Computed values

Within r²SCAN+rVV10, the etch step *HfBr3 + HBr(g) → *HfBr3-Br + H (on 1 O) (HBr splitting its H-Br bond; once the site has reacted with 3 HBr) on a-HfO2 surface, no adsorbates (lateral cell area of 1.19 nm²) (remark: one patch of a glass that a learned potential made; the saddle covers only a later part of the step; the saddle may be that of another motion) is found to have a Bader charge of the reacting O atom at the transition state of -1.25 e, a Bader charge of the reacting Hf atom at the transition state of 2.46 e, a Bader charge of the reacting Br atom at the transition state of -0.66 e and a Bader charge of the reacting H atom at the transition state of 0.62 e.
Within r²SCAN+rVV10, the etch step (*O)Si(CH3)3 + HCl(g) → *OH + SiCl(CH3)3(g) (HCl breaking the last Si-O back bond) on α-cristobalite SiO2(101) surface with 4.9 single silanols/nm² (periodic slab with a lateral area of 1.63 nm²) (remark: charges from the smooth valence density) is found to have a Bader charge of the reacting O atom at the transition state of -1.51 e, a Bader charge of the reacting Si atom at the transition state of 2.72 e, a Bader charge of the reacting Cl atom at the transition state of -0.72 e and a Bader charge of the reacting H atom at the transition state of 0.69 e.
The reaction O-H* + SiMe3(NC4H8) → O-SiMe3* + pyrrolidine (first ligand exchange) on hydroxylated (0001) surface of α-Al2O3 with a bridging OH density of 15.3 nm⁻² (1.37 nm² slab cell) was studied in r²SCAN+rVV10, where its Bader charge of the reacting O atom at the transition state equals -1.66 e, its Bader charge of the reacting H atom at the transition state equals 0.50 e, its Bader charge of the reacting Si atom at the transition state equals 3.00 e and its Bader charge of the reacting N atom at the transition state equals -1.27 e.